* Pt$_{2}$Ni$_{2}$GeSi (space group P3m1): DFT-PBEsol electronic density of states near the Fermi level (within about 0.2 eV) 0.413 states/eV per atom
* FeB-type titanium monosilicide (space group Pnma), Ga at the Si position, 1 out of 16: DFT-PBEsol unit cell dimension a 6.476 Å, unit-cell parameter b 3.622 Å, c lattice constant 4.976 Å, avg. dopant–NN distance (9 neighbors) 2.595 Å, ΔV/V (per-atom volumes) 0.612 %
* Bi3SbTe6 (space group Pm), sheet, 2 layers: DFT-HSE06 theoretical bandgap energy 0.79 eV
* SRO (space group I4/mcm), N at the O position (6-fold site), with 16.7% nitrogen: SCAN electronic density of states near the Fermi level (within about 0.4 eV) 0.281 states/eV per atom, spin polarization near the Fermi level -69.16 %, total magnetization of the cell 0.977 μB, max. atomic spin moment m$_{s}$ 0.347 μB
* Cu-Sn compound CuSn$_{4}$, (110) surface slab, thickness ≈ 8 Å: DFT-PBE workfunction 4.03 eV
* (111) α′-Ag$_{3}$In surface (space group Pm-3m), 14.7 Å thick film: DFT-PBE specific surface energy 0.58 J m⁻²
* wulfenite (lead molybdate), (001) facet, 12.0 Å thick film: B3LYP CBM depth below vacuum 3.88 eV
* high-temperature clinoenstatite (magnesium metasilicate): DFT-r2SCAN shortest interatomic distance 1.593 Å
* CuGaPCl (space group R3m): RPBE electron effective mass 0.18 mₑ
* ScAlN2 (space group P4/mmm), (110) surface, 6.5 Å film: DFT-PBE mean nearest-neighbour (NN) spacing 2.077 Å, extent of the slab's atomic coordinates along the surface normal 4.411 Å, shortest interatomic distance 1.964 Å
* SnSiC2 (space group P3m1), neutral Sn-on-Si antisite (site 3 of 3), 36-atom cell: HSE06@PBE theoretical widest band gap in the vicinity of the Fermi level 1.915 eV, theoretical HOMO-LUMO gap 1.915 eV
* PdSi (space group P213): PET-OMAD-S (machine-learned potential) formation energy -0.49 eV atom⁻¹ [measured: PdSi (Pnma): formation enthalpy -57.8 kJ/mol]
* Sn$_{2}$SiGeO$_{8}$ (space group Immm): DFT-PBEsol formation energy -1.74 eV atom⁻¹
* cadmium selenide, (10-10) surface slab, ca. 15 Å thick, outermost selenium exchanged for sulfur: PBE+D3(BJ) CBM depth below vacuum 4.67 eV
* Zr-Cu-Sn compound Zr$_{5}$CuSn$_{3}$ (space group P6$_{3}$/mcm), neutral interstitial Cu, 36-site supercell, all Δμ = 0 relative to the elemental phases: MACE-MPA-0 (machine-learned potential) E$_{f}$ 2.33 eV
* HfZrSi$_{2}$O$_{8}$ (space group Cm), Pd at the Si position (site 1 of 2), 1 out of 6: r2SCAN+D3(BJ)-ATM theoretical widest band gap in the vicinity of the Fermi level 2.122 eV, theoretical HOMO-LUMO gap 2.122 eV